[r²SCAN] AuPd2Mg6 [P-3m1]: electrons per atom (filled shells, Pd 4d) = 9.7, band centre from the Fermi level (filled shells, Pd 4d) = -3.07 eV, electrons per atom (filled shells, Au 5d) = 9.8, band centre from the Fermi level (filled shells, Au 5d) = -5.22 eV
[r²SCAN] CaPt2Al2 [P4/nmm]: electrons per atom (filled shells, Pt 5d) = 9.1, band centre from the Fermi level (filled shells, Pt 5d) = -4.02 eV, electrons per atom (filled shells, Al 3p) = 2.3, band centre from the Fermi level (filled shells, Al 3p) = -3.61 eV
[r²SCAN] AlCo3Y2 [P63/mmc]: electrons per atom (filled shells, Y 4d) = 2.3, band centre from the Fermi level (filled shells, Y 4d) = -2.27 eV, electrons per atom (filled shells, Co 3d) = 7.7, band centre from the Fermi level (filled shells, Co 3d) = -2.48 eV, electrons per atom (filled shells, Al 3p) = 2.6, band centre from the Fermi level (filled shells, Al 3p) = -2.56 eV
[r²SCAN] Fe3Hf2Ge [P63/mmc]: electrons per atom (filled shells, Ge 4p) = 3.2, band centre from the Fermi level (filled shells, Ge 4p) = -4.02 eV
[r²SCAN] Rb5SbO5 [C2]: electrons per atom (filled shells, O 2p) = 5.2, band centre from the valence band top (filled shells, O 2p) = -1.43 eV
[r²SCAN] Fe3Ti2Ge2 [R3m]: electrons per atom (filled shells, Ge 4p) = 3.2, band centre from the Fermi level (filled shells, Ge 4p) = -3.76 eV
[r²SCAN] Ag4ScLa5 [P4/mmm]: electrons per atom (filled shells, La 5d) = 2.3, band centre from the Fermi level (filled shells, La 5d) = -1.49 eV, electrons per atom (filled shells, La 4f) = 0.1, band centre from the Fermi level (filled shells, La 4f) = -1.29 eV, electrons per atom (filled shells, Sc 3d) = 1.6, band centre from the Fermi level (filled shells, Sc 3d) = -0.74 eV
[r²SCAN+U] Mn2Fe3Nb(PO4)6 [R3]: electrons per atom (filled shells, Mn 3d) = 5.1, band centre from the valence band top (filled shells, Mn 3d) = -2.07 eV, electrons per atom (filled shells, Fe 3d) = 5.6, band centre from the valence band top (filled shells, Fe 3d) = -6.05 eV, electrons per atom (filled shells, Nb 4d) = 2.5, band centre from the valence band top (filled shells, Nb 4d) = -5.43 eV
[r²SCAN+rVV10] GaRhBa2 [R3m]: electrons per atom (filled shells, Ba 5p) = 6.0, band centre from the Fermi level (filled shells, Ba 5p) = -14.13 eV, electrons per atom (filled shells, Rh 4d) = 8.7, band centre from the Fermi level (filled shells, Rh 4d) = -2.19 eV, electrons per atom (filled shells, Ga 4s) = 1.5, band centre from the Fermi level (filled shells, Ga 4s) = -6.41 eV
[r²SCAN] CaRh2GeSi [I4mm]: electrons per atom (filled shells, Rh 4d) = 8.5, band centre from the Fermi level (filled shells, Rh 4d) = -3.19 eV, electrons per atom (filled shells, Ge 4s) = 1.5, band centre from the Fermi level (filled shells, Ge 4s) = -9.30 eV, electrons per atom (filled shells, Ge 4p) = 3.0, band centre from the Fermi level (filled shells, Ge 4p) = -3.66 eV
[r²SCAN] BiFe13Pr6 [I4/mcm]: electrons per atom (filled shells, Pr 5d) = 2.4, band centre from the Fermi level (filled shells, Pr 5d) = -1.54 eV, electrons per atom (filled shells, Fe 3d) = 6.7, band centre from the Fermi level (filled shells, Fe 3d) = -2.54 eV, electrons per atom (filled shells, Bi 6s) = 1.6, band centre from the Fermi level (filled shells, Bi 6s) = -11.13 eV
[r²SCAN+rVV10] Sr2CaSnO [P4/mmm]: electrons per atom (filled shells, Sn 5s) = 1.7, band centre from the Fermi level (filled shells, Sn 5s) = -7.06 eV, electrons per atom (filled shells, Sn 5p) = 4.5, band centre from the Fermi level (filled shells, Sn 5p) = -1.65 eV, electrons per atom (filled shells, O 2p) = 5.4, band centre from the Fermi level (filled shells, O 2p) = -4.74 eV
[r²SCAN] Zn2LaSr [P4/mmm]: electrons per atom (filled shells, La 5d) = 2.9, band centre from the Fermi level (filled shells, La 5d) = -1.57 eV, electrons per atom (filled shells, La 4f) = 0.2, band centre from the Fermi level (filled shells, La 4f) = -0.85 eV, electrons per atom (filled shells, Zn 3d) = 10, band centre from the Fermi level (filled shells, Zn 3d) = -7.21 eV
[r²SCAN] GaAlO3 [R32]: electrons per atom (filled shells, O 2p) = 5.0, band centre from the valence band top (filled shells, O 2p) = -2.39 eV
[r²SCAN+U] NpNaRb2Cl6 [P21/c]: electrons per atom (filled shells, Rb 4p) = 6.0, band centre from the valence band top (filled shells, Rb 4p) = -10.57 eV, electrons per atom (filled shells, Np 6d) = 1.7, electrons per atom (filled shells, Np 5f) = 4.2, band centre from the valence band top (filled shells, Np 5f) = -0.28 eV, electrons per atom (filled shells, Cl 3p) = 5.6
[r²SCAN] Zn2Ba [Imma]: electrons per atom (filled shells, Ba 5p) = 6.0, band centre from the Fermi level (filled shells, Ba 5p) = -14.00 eV, electrons per atom (filled shells, Zn 3d) = 10, band centre from the Fermi level (filled shells, Zn 3d) = -7.28 eV